Calculated properties

non-crystalline Al2O3 with 7.2 surface OH groups per square nanometer, inhibitor layer of butylsilane (bound by SiH3(nBu) + H* → SiC4H11* + H2), 1.11 nm² cell | optB88-vdW//r2SCAN+rVV10 (remark: r2SCAN+rVV10 missed its lab check on layers' densities and losses; one patch of a glass that a learned potential made; sensitive to the site; the slab has a lower form) | incremental reaction energy per molecule from 0 to 0.9 molecules per nm²: -1.66 eV | incremental reaction energy per molecule from 0.9 to 1.8 molecules per nm²: -1.77 eV | incremental reaction energy per molecule from 1.8 to 2.7 molecules per nm²: -1.34 eV | incremental reaction energy per molecule from 2.7 to 3.6 molecules per nm²: -1.34 eV
amorphous In-Ga-O with In:Ga = 1:1, O atom (bonded to 3 In; 2.95 Å from the defect) at an O vacancy holding one H (charge -1; as H on metal; the missing O was bonded to 3 In; nearest metals In at 1.7 Å, In at 1.9 Å, In at 2.4 Å, Ga at 3.4 Å and In at 3.4 Å) | r2SCAN meta-GGA (remark: not checked against measurements; a learned potential made the glass; metals trap two of the electrons, and in HSE06 such forms are almost never as stable as charge +1; without the cell's charged background, about 0.2 eV higher per unit of positive charge; with the core hole its sign may differ) | initial-state ΔBE(O 1s) vs. the O mean in the defect-free film: -0.61 eV | defect-induced initial-state shift in the O 1s binding energy of the same atom: 0.01 eV
zinc blende gallium antimonide, Ru in an interstitial position | r2SCAN+rVV10 | Q_Bader(Ru), q = 0: -0.15 e
InP (F-43m) with a substitutional magnesium concentration of 1.2×10²¹ cm⁻³ (6.25% of the indium sublattice), periodic array of neutral dopants, at the undoped r2SCAN+rVV10 lattice, no spin-orbit coupling | LAK on r2SCAN geometries (remark: not checked against measurements) | valence-band shift ΔEv relative to the undoped crystal, aligned at the host cores: 0.055 eV | spectral weight retained by the valence band edge: 98 % | atom-projected weight of Mg at the valence band edge EV: 0.5 % | EC(doped) − EC(undoped) with the host cores aligned: 0.159 eV | unfolded weight at the conduction band edge Ec: 97 % | proportion of the CBM wavefunction residing on Mg: 0.5 %
amorphous mixed oxide of indium, gallium and zinc in the atomic proportions 2:2:1, O atom (neighbours Ga at 1.91 Å (which has 5 O), Zn at 2.08 Å (4 O), In at 2.16 Å (6 O), In at 2.17 Å (6 O)), defect-free, quenched sample 7 | LAK ΔSCF on r2SCAN geometries (remark: not checked against measurements; a learned potential made the glass) | core-electron binding energy shift ΔCEBE of O 1s from the O mean in the defect-free film: -0.09 eV
amorphous In-Ga-Zn oxide (In:Ga:Zn = 1:2:1), O atom (neighbours Ga at 1.83 Å (which has 3 O), Zn at 1.88 Å (4 O), In at 2.08 Å (5 O); 3.28 Å from the defect) at an O vacancy (charge +1; the missing O was bonded to 2 Ga and 1 Zn; nearest metals Zn at 1.8 Å, Ga at 1.9 Å, Ga at 2.3 Å, Ga at 2.9 Å and Ga at 3.6 Å) | r2SCAN meta-GGA (remark: not checked against measurements; a learned potential made the glass; this form is never the stable one in HSE06) | isotropic ¹⁷O hyperfine constant a_iso: -60.7 MHz | principal ¹⁷O HFCC (smallest in magnitude): -51.6 MHz | principal ¹⁷O hyperfine coupling constant of intermediate magnitude: -52.0 MHz | principal ¹⁷O hyperfine coupling constant of largest magnitude: -78.4 MHz
low-density amorphous InGaZnO4 (5.53 g/cm³), O atom (bonded to 3 Ga; 2.87 Å from the defect) at interstitial H (charge -1; as a hydroxyl; nearest metals Zn at 2.4 Å, Zn at 2.4 Å, Ga at 2.5 Å, In at 2.9 Å and Ga at 2.9 Å) | LAK on r2SCAN geometries (remark: such values missed their lab check; a learned potential made the glass; metals trap two of the electrons, and in HSE06 such forms are almost never as stable as charge +1; includes a lasting rearrangement of the glass) | ¹⁷O quadrupolar coupling constant C_Q: 5.34 MHz
gaseous MoCp(OH)2⁺, singlet, cation of: (cyclopentadienyl)dihydroxomolybdenum | ωB97X-D3(BJ) (remark: a ground state's spin is unsure) | zero point energy (ZPE): 3.088 eV
noncrystalline SiO2 surface with 4.1 OH per 100 Å², etch step (*O)3Si(OH) + HCOOH(g) → (*O)2Si(OCHO)(OH) + *OH (HCOOH breaking the Si-O back bond), at the Si that starts bonded to O at 1.59, O at 1.62, O at 1.64 and O at 1.65 Å, whose 1.62 Å bond breaks, 1.45 nm² cell | HSE06-D3(BJ)//r2SCAN+rVV10 with a CCSD(T) cluster correction (remark: r2SCAN+rVV10 missed its lab check on barriers; one patch of a glass that a learned potential made; one site of one small amorphous model; the saddle may be that of another motion; the surface is metastable, as it has a lower form) | reaction barrier measured from the adsorbed initial state: 1.48 eV | transition state energy ETS referenced to the free reactants: 0.58 eV | reverse barrier: 0.13 eV
gas-phase dissociative ionization e⁻ + Sb(OMe) → Sb + OCH3⁺ (rearranged) + 2 e⁻ | PBE0-D3(BJ)//ωB97X-D3(BJ) (remark: not checked against measurements) | thermochemical threshold at 0 K: 9.75 eV
the gas-phase dissociation TaCl3(OiPr) → TaCl2(OiPr) + Cl | B2GP-PLYP-D3(BJ)//ωB97X-D3(BJ) (remark: not checked against measurements) | BDE(0 K): 4.34 eV
amorphous Ga-Zn-O with Ga:Zn = 1:2, O atom (neighbours Ga at 1.84 Å (which has 4 O), Ga at 1.92 Å (4 O), Zn at 1.97 Å (4 O), Zn at 2.42 Å (5 O)), defect-free, quenched sample 1 | HSE06 ΔSCF on r2SCAN geometries (remark: not checked against measurements; a learned potential made the glass) | core-electron binding energy shift ΔCEBE of O 1s from the O mean in the defect-free film: 0.34 eV
amorphous Ga2O3 (a-Ga2O3), O atom (bonded to 3 Ga; 2.41 Å from the defect) at interstitial H (charge -1; as H on metal; nearest metals Ga at 1.6 Å, Ga at 1.9 Å, Ga at 2.8 Å, Ga at 2.9 Å and Ga at 2.9 Å) | LAK on r2SCAN geometries (remark: such values missed their lab check; a learned potential made the glass; usually not the lowest form at this charge) | ¹⁷O quadrupolar coupling constant C_Q: 5.55 MHz
decomposition of adsorbed MoO(C2H4)Cl2 to adsorbed MoOCl2 and adsorbed C2H4 on the Mo(110) surface | optB88-vdW//rev-vdW-DF2 (remark: the same calculation in rev-vdW-DF2 missed its lab check; further bonds break past the saddle) | activation energy from the adsorbed reactant: 0.58 eV
the gas-phase dissociation InH3(PH3) → InH2(PH3) + H | B2GP-PLYP-D3(BJ)//ωB97X-D3(BJ) (remark: not checked against measurements) | BDE(0 K): 3.02 eV
Rh(CH3C(O)CHC(CH2)O)(acac)2 adsorbed on Rh(111) precovered with 15.9 Si per nm², 1.57 nm² cell, acac: acetylacetonate | rev-vdW-DF2 | longest Rh-C bond length in the adsorbate: 2.08 angstrom
ionizing collision of an electron with a free HfH2Cl molecule producing HfHCl + H⁺ + 2e | CCSD(T)//ωB97X-D3(BJ) (remark: not checked against measurements) | thermochemical threshold at 0 K: 16.70 eV
anti-aligned HfS2 bilayer in the AbC AcB registry, sites lettered from the bottom, anions in capitals, in an applied vertical field D/ε0, positive upward, atoms held fixed | DFT-LDA (remark: not checked against measurements) | perpendicular electronic 2D polarizability α2D/ε_0 (slope of potential step vs. external field): 9.54 angstrom
gas-phase dissociation NMe⁺ (rearranged) → N⁺ + CH3 | ωB97M-V//ωB97X-D3(BJ) (remark: not checked against measurements) | dissociation energy (T = 0 K): 10.20 eV
rhombohedral barium titanate, Cu on the Ba site | r2SCAN with HSE06 band edges (remark: such peaks were too low in GaN; this method missed its lab check on levels) | peak photon energy emitted if electron capture by the +1 charge state is radiative: 1.42 eV
third transition state in the aqueous cleavage of the Si-Ge bond of Si(GeH3)(OH)2-GeH3 (a cluster model of SiGe) by HO2⁻ (keeping its O-O bond), 3 further explicit waters, etchant at 1 mol/L, associative path; at this point: H transfer | ωB97M-V/SMD//B3LYP-D4 | IAO charge on the central Si atom: 1.52 e | intrinsic atomic orbital (IAO) charge of the departing germanium: -0.10 e
gas-phase abstraction Si(CH3)3(N(CH3)2) + OH → Si(CH2)(CH3)2(N(CH3)2) + H2O | transition-state theory with Eckart tunneling on PW6B95-D3(BJ)//ωB97X-D3(BJ) | log10 of the high-pressure-limit rate constant (cm³ molecule⁻¹ s⁻¹) at 100 °C: -12.1 | log10 of the high-pressure-limit rate constant (cm³ molecule⁻¹ s⁻¹) at 200 °C: -12.4 | log10 of the high-pressure-limit rate constant (cm³ molecule⁻¹ s⁻¹) at 300 °C: -12.5 | log10 of the high-pressure-limit rate constant (cm³ molecule⁻¹ s⁻¹) at 400 °C: -12.6
m-hafnium oxide, C on the O site, on the O site with 3 Hf neighbours at a mean 2.08 Å, net spin 0 μB at charge +4 and 1 μB at charge +3, in a metastable form at charge +3 | HSE06 hybrid DFT (remark: it has rearranged away from the named sites; the host also self-traps holes; such barriers missed their lab check, and real ones can be far lower) | classical hole capture barrier at charge +3 from the configuration coordinate diagram: 0.35 eV | Marcus barrier for valence-band hole capture by the +3 charge state: 0.49 eV
O–Au pair (neutral atoms, isolated), lowest electronic state found, positive if the Au end is positive | scalar-relativistic r2SCAN | net electric dipole at a pair distance of 0.2 Å: 0.01 D | net electric dipole at a pair distance of 0.25 Å: 1.05 D | net electric dipole at a pair distance of 0.3 Å: 1.31 D | net electric dipole at a pair distance of 0.35 Å: 1.13 D | net electric dipole at a pair distance of 0.4 Å: 0.72 D | net electric dipole at a pair distance of 0.45 Å: 0.26 D